DFT results

[DFT-PBEsol] rhombohedral Cd2Al2O5 (R3m): lowest zone-center optical phonon frequency (negative if imaginary) = 48.59 cm^-1
[MACE-MPA-0 (machine-learned potential)] rhombohedral NaBiHf2O6 (R3): lowest zone-center optical phonon frequency (negative if imaginary) = 92.92 cm^-1
[PET-OMAD-S (machine-learned potential)] tetragonal Ta4Au (I4/m): lowest zone-center optical phonon frequency (negative if imaginary) = 95.37 cm^-1
[hybrid DFT (HSE06)] hexagonal Ti2AgPdGa2 (P-6m2), at a pressure of 12 GPa: lowest zone-center optical phonon frequency (negative if imaginary) = 82.63 cm^-1